Computed values

Task: estimate the optB88-vdW result for AlGa2SbAs2 in Cm (remark: doubtful: it includes the strain energy of another functional's geometry).
Answer: energy of mixing from Ga2AlSb3 and Ga2AlAs3 in the Cm structure 18.57 meV/atom